{"formula": "tetragonal (P42/nmc) Hf0.5Zr0.5O2 with Gd on 3.12% of the cation sites and Ta on 3.12% of the cation sites", "case": "stress-free, one quasi-random Hf15Zr15GdTaO64 cell", "xc": "r²SCAN+rVV10", "remark": "the cell is held, and may deform if free", "average dynamical charge of Gd, Born (transverse) [e]": 4.04, "average dynamical charge of Hf, Born (transverse) [e]": 5.33, "average dynamical charge of Zr, Born (transverse) [e]": 5.41, "average dynamical charge of Ta, Born (transverse) [e]": 6.12, "average dynamical charge of O, Born (transverse) [e]": -2.67}
{"formula": "polar orthorhombic (Pca21) HfO2 with Gd on 6.25% of the cation sites and compensating vacancies on 1.56% of the O sites", "case": "(111) film at +3% biaxial strain, one quasi-random Hf30Gd2O63 cell", "xc": "r²SCAN+rVV10", "average dynamical charge of Gd, Born (transverse) [e]": 4.00, "average dynamical charge of Hf, Born (transverse) [e]": 5.17, "average dynamical charge of O, Born (transverse) [e]": -2.59}
{"formula": "monoclinic (P21/c) HfO2 with Gd on 12.5% of the cation sites and compensating vacancies on 3.12% of the O sites", "case": "clamped to the polar phase's (111) plane at +2% biaxial strain, in its own lowest orientation, one quasi-random Hf28Gd4O62 cell", "xc": "r²SCAN+rVV10", "average dynamical charge of Gd, Born (transverse) [e]": 3.99, "average dynamical charge of Hf, Born (transverse) [e]": 5.10, "average dynamical charge of O, Born (transverse) [e]": -2.56}
{"formula": "Gd,Ti-codoped m-HfO₂ (P21/c), 12.5% Gd and 6.25% Ti per cation site, compensating V_O on 3.12% of O sites", "case": "stress-free, Hf₂₆Gd₄Ti₂O₆₂ SQS supercell, one configuration", "xc": "r²SCAN+rVV10", "average dynamical charge of Gd, Born (transverse) [e]": 4.03, "average dynamical charge of Hf, Born (transverse) [e]": 5.10, "average dynamical charge of Ti, Born (transverse) [e]": 4.80, "average dynamical charge of O, Born (transverse) [e]": -2.55}
{"formula": "ZrO₂ (polar orthorhombic Pca2₁) doped with Gd on 6.25% of the cation sublattice and charge-balanced by vacancies on 1.56% of O sites", "case": "(111)-oriented film at -1% biaxial strain, single Zr₃₀Gd₂O₆₃ special quasirandom structure", "xc": "r²SCAN+rVV10", "average dynamical charge of Gd, Born (transverse) [e]": 4.06, "average dynamical charge of Zr, Born (transverse) [e]": 5.35, "average dynamical charge of O, Born (transverse) [e]": -2.68}
{"formula": "(Gd, Ta) co-doped monoclinic ZrO₂ (P21/c) with 6.25% Gd and 6.25% Ta on the cation sites", "case": "stress-free, Zr₂₈Gd₂Ta₂O₆₄ SQS supercell, one configuration", "xc": "r²SCAN+rVV10", "average dynamical charge of Gd, Born (transverse) [e]": 4.03, "average dynamical charge of Zr, Born (transverse) [e]": 5.31, "average dynamical charge of Ta, Born (transverse) [e]": 6.33, "average dynamical charge of O, Born (transverse) [e]": -2.65}
{"formula": "polar orthorhombic (Pca21) ZrO2 with Gd on 6.25% of the cation sites, Ge on 3.12% of the cation sites and compensating vacancies on 1.56% of the O sites", "case": "stress-free, one quasi-random Zr29Gd2GeO63 cell", "xc": "r²SCAN+rVV10", "average dynamical charge of Gd, Born (transverse) [e]": 4.08, "average dynamical charge of Zr, Born (transverse) [e]": 5.35, "average dynamical charge of Ge, Born (transverse) [e]": 3.97, "average dynamical charge of O, Born (transverse) [e]": -2.65}
{"formula": "monoclinic (P21/c) Hf0.5Zr0.5O2 with Gd on 12.5% of the cation sites and Ta on 12.5% of the cation sites", "case": "stress-free, one quasi-random Hf12Zr12Gd4Ta4O64 cell", "xc": "r²SCAN+rVV10", "average dynamical charge of Gd, Born (transverse) [e]": 3.99, "average dynamical charge of Hf, Born (transverse) [e]": 5.22, "average dynamical charge of Zr, Born (transverse) [e]": 5.28, "average dynamical charge of Ta, Born (transverse) [e]": 6.26, "average dynamical charge of O, Born (transverse) [e]": -2.61}
{"formula": "tetragonal (P42/nmc) Hf0.5Zr0.5O2 with Gd on 12.5% of the cation sites and compensating vacancies on 3.12% of the O sites", "case": "clamped to the polar phase's (001) plane at +2% biaxial strain, in its own lowest orientation, one quasi-random Hf14Zr14Gd4O62 cell", "xc": "r²SCAN+rVV10", "remark": "the tetragonal cell is distorted, and is tetragonal only on average", "average dynamical charge of Gd, Born (transverse) [e]": 3.96, "average dynamical charge of Hf, Born (transverse) [e]": 5.18, "average dynamical charge of Zr, Born (transverse) [e]": 5.28, "average dynamical charge of O, Born (transverse) [e]": -2.62}
{"formula": "Hf₀.₅Zr₀.₅O₂ (polar orthorhombic Pca2₁) doped with Gd on 6.25% of the cation sublattice and charge-balanced by vacancies on 1.56% of O sites", "case": "(111)-oriented film at -3% biaxial strain, single Hf₁₅Zr₁₅Gd₂O₆₃ special quasirandom structure", "xc": "r²SCAN+rVV10", "average dynamical charge of Gd, Born (transverse) [e]": 4.06, "average dynamical charge of Hf, Born (transverse) [e]": 5.22, "average dynamical charge of Zr, Born (transverse) [e]": 5.30, "average dynamical charge of O, Born (transverse) [e]": -2.63}
{"formula": "t-phase ZrO₂ (space group P42/nmc) with 12.5 cation% Gd and 12.5 cation% Nb", "case": "stress-free, Zr₂₄Gd₄Nb₄O₆₄ SQS supercell, one configuration", "xc": "r²SCAN+rVV10", "average dynamical charge of Gd, Born (transverse) [e]": 4.12, "average dynamical charge of Zr, Born (transverse) [e]": 5.48, "average dynamical charge of Nb, Born (transverse) [e]": 5.97, "average dynamical charge of O, Born (transverse) [e]": -2.68}
{"formula": "t-phase HfO₂ (space group P42/nmc) with 6.25 cation% Gd and 6.25 cation% Ta", "case": "stress-free, Hf₂₈Gd₂Ta₂O₆₄ SQS supercell, one configuration", "xc": "r²SCAN+rVV10", "remark": "the tetragonal cell is distorted, and is tetragonal only on average", "average dynamical charge of Gd, Born (transverse) [e]": 4.07, "average dynamical charge of Hf, Born (transverse) [e]": 5.28, "average dynamical charge of Ta, Born (transverse) [e]": 6.19, "average dynamical charge of O, Born (transverse) [e]": -2.63}
{"formula": "t-phase (P42/nmc) Hf₀.₅Zr₀.₅O₂ with Gd and Ti dopants on 12.5% and 6.25% of the cation sites and compensating vacancies on 3.12% of the O sublattice", "case": "stress-free, Hf₁₃Zr₁₃Gd₄Ti₂O₆₂ SQS supercell, one configuration", "xc": "r²SCAN+rVV10", "remark": "the tetragonal cell is distorted, and is tetragonal only on average", "average dynamical charge of Gd, Born (transverse) [e]": 4.04, "average dynamical charge of Hf, Born (transverse) [e]": 5.26, "average dynamical charge of Zr, Born (transverse) [e]": 5.37, "average dynamical charge of Ti, Born (transverse) [e]": 4.61, "average dynamical charge of O, Born (transverse) [e]": -2.64}
{"formula": "t-phase HfO₂ (space group P42/nmc) with 3.12 cation% Gd and 3.12 cation% Ta", "case": "stress-free, Hf₃₀GdTaO₆₄ SQS supercell, one configuration", "xc": "r²SCAN+rVV10", "remark": "the cell is held, and may deform if free; the atoms moved further after the cell was relaxed, which leaves some stress", "average dynamical charge of Gd, Born (transverse) [e]": 4.03, "average dynamical charge of Hf, Born (transverse) [e]": 5.26, "average dynamical charge of Ta, Born (transverse) [e]": 6.13, "average dynamical charge of O, Born (transverse) [e]": -2.63}
{"formula": "t-phase HfO₂ (space group P42/nmc) with 12.5 cation% Gd and 12.5 cation% Ta", "case": "stress-free, Hf₂₄Gd₄Ta₄O₆₄ SQS supercell, one configuration", "xc": "r²SCAN+rVV10", "remark": "the tetragonal cell is distorted, and is tetragonal only on average", "average dynamical charge of Gd, Born (transverse) [e]": 4.08, "average dynamical charge of Hf, Born (transverse) [e]": 5.30, "average dynamical charge of Ta, Born (transverse) [e]": 6.04, "average dynamical charge of O, Born (transverse) [e]": -2.62}
{"formula": "polar orthorhombic (Pca21) ZrO₂ with Gd on 12.5% of the cation sites and F on 6.25% of the anion sites", "case": "stress-free, Zr₂₈Gd₄O₆₀F₄ SQS supercell, one configuration", "xc": "r²SCAN+rVV10", "average dynamical charge of Gd, Born (transverse) [e]": 4.05, "average dynamical charge of Zr, Born (transverse) [e]": 5.31, "average dynamical charge of O, Born (transverse) [e]": -2.64, "average dynamical charge of F, Born (transverse) [e]": -1.55}
{"formula": "tetragonal (P42/nmc) Hf0.5Zr0.5O2 with Gd on 6.25% of the cation sites and compensating vacancies on 1.56% of the O sites", "case": "stress-free, one quasi-random Hf15Zr15Gd2O63 cell", "xc": "r²SCAN+rVV10", "remark": "the tetragonal cell is distorted, and is tetragonal only on average; the cell is held, and may deform if free; the atoms moved further after the cell was relaxed, which leaves some stress", "average dynamical charge of Gd, Born (transverse) [e]": 4.04, "average dynamical charge of Hf, Born (transverse) [e]": 5.25, "average dynamical charge of Zr, Born (transverse) [e]": 5.39, "average dynamical charge of O, Born (transverse) [e]": -2.66}
{"formula": "tetragonal (P42/nmc) ZrO2 with Gd on 3.12% of the cation sites and Nb on 3.12% of the cation sites", "case": "stress-free, one quasi-random Zr30GdNbO64 cell", "xc": "r²SCAN+rVV10", "average dynamical charge of Gd, Born (transverse) [e]": 4.08, "average dynamical charge of Zr, Born (transverse) [e]": 5.46, "average dynamical charge of Nb, Born (transverse) [e]": 6.06, "average dynamical charge of O, Born (transverse) [e]": -2.72}